Zr6RhSb2 in P31m, In substituting for Sb, 1 in 6 | DFT (LDA) (remark: doubtful: it includes the strain energy of another functional's geometry) | energy of substitution 1.50 eV